Simulation summary

DFT (LDA) run on Sr2Al2O5 [Immm] finished: hole mass (harmonic mean over directions) = 1.641 m_e
MACE-MPA-0 (machine-learned potential) run on TiMo₇ [P4/mmm] finished: energy of formation = -0.09 eV per atom